Simulation summary

DFT (r2SCAN) gives Y3ZrPt12 (P4/mmm) a mean atomic volume of 16.9 Å³/atom.